{"formula": "gaseous NbCl5(PMe3)⁺", "case": "doublet, cation of: pentachloro(trimethylphosphine)niobium", "xc": "ωB97X-D3(BJ)", "max. bond angle Cl-Nb-P [degrees]": 167}